Within B2GP-PLYP-D3(BJ)//ωB97X-D3(BJ), gaseous SbH2(NCO) (name: dihydrido(isocyanato)antimony) (remark: not checked against measurements) is found to have a vertical ionization potential of 9.78 eV, an adiabatic ionization energy of 9.38 eV, an adiabatic electron affinity of 0.81 eV and a vertical detachment energy (VDE) of the anion of 2.13 eV.
Within HSE06 on r2SCAN geometries, an In atom (neighbours O at 2.13, 2.16, 2.18, 2.27, 2.28 and 2.31 Å; nearest metal Zn at 3.08 Å; 5.89 Å from the defect) at an O vacancy (charge +1; the missing O was bonded to 2 In and 1 Zn; nearest metals Zn at 2.0 Å, In at 2.0 Å, In at 2.0 Å, In at 3.6 Å and Zn at 3.6 Å) in amorphous indium-zinc oxide (2:1 In:Zn) (remark: a learned potential made the glass; the structure isn't a minimum in HSE06; it may ionize in a larger cell; this form is never the stable one in HSE06) is found to have an integrated s spin density within the atom's PAW sphere of 0.002 electrons, a p component of the local spin magnetization in the PAW sphere of 0.001 electrons and an on-site d spin population (PAW sphere) of 0.001 electrons.